Computed values

formula & system & theory & remark & XPS chemical shift of Co 2p3/2 from the substrate component [eV] & Co 2p3/2 CLS in the initial-state approximation, relative to the substrate peak [eV] & final-state component of the Co 2p3/2 CLS (referenced to the substrate line) [eV] \\
\hline
clean Co(0001) surface & surface Co atom (bonded to 9 Co, and to Br of the adsorbate; 0.1 Å above the adsorbate-free surface's top heavy atom; one of 3 alike) beside reacted HBr (split into Br (on Co) and H (on Co)), adsorbed at a surface density of 1.19 × 10¹⁴ per cm² & r2SCAN ΔSCF on r2SCAN+rVV10 geometries & other products may be lower; about the mean of a spin-split line & -0.15 & -0.18 & 0.03 \\
adsorbate-free CoSi$_2$(111) cut to expose an intact Si-Co-Si sandwich layer & surface Co atom (bonded to 7 Si, and to W of the adsorbate; 0.2 Å below the adsorbate-free surface's top heavy atom) beside reacted WF6 (split into F5W (on Co and Si) and F (on Si)), adsorbed at a surface density of 0.91 × 10¹⁴ per cm² & r2SCAN ΔSCF on r2SCAN+rVV10 geometries & its lab check passed, but had no case like this; other products may be lower & 0.76 & 0.89 & -0.13 \\